{"compound": "Cu2Cd2O5", "space_group": "P42/m", "method": "HSE06", "calculated band gap [eV]": 0.0}
{"compound": "GaAl2P3", "space_group": "Cc", "method": "HSE06", "calculated band gap [eV]": 2.3}
{"compound": "Cd2RuCl6", "space_group": "C2/m", "method": "r2SCAN", "calculated band gap [eV]": 2.1}
{"compound": "Ti4Si6SeS", "space_group": "Amm2", "method": "r2SCAN", "calculated band gap [eV]": 0.0}
{"compound": "La31SnO32Se8S16", "space_group": "Cmm2", "method": "r2SCAN", "calculated band gap [eV]": 0.9}
{"compound": "NaCa2CoN3", "space_group": "Cmcm", "method": "HSE06", "calculated band gap [eV]": 1.4}
{"compound": "RbNbO2", "space_group": "P63/mmc", "method": "HSE06", "calculated band gap [eV]": 1.5}
{"compound": "KInGe4Se6S4", "space_group": "C2221", "method": "r²SCAN+rVV10", "calculated band gap [eV]": 2.1}
{"compound": "RbHfO3", "space_group": "Pm-3m", "method": "r2SCAN", "calculated band gap [eV]": 0.0}
{"compound": "Sc2CrZrGe4Se12", "space_group": "C2", "method": "r²SCAN+rVV10", "calculated band gap [eV]": 0.0}
{"compound": "Al2SnSe2S2", "space_group": "C2/c", "method": "PBEsol", "calculated band gap [eV]": 1.8}
{"compound": "lanthanum stannate (La2Sn2O7)", "space_group": "Fd-3m", "measured": "band gap 4.5 eV (pyrochlore)", "method": "G0W0 with spin-orbit coupling", "calculated band gap [eV]": 4.9}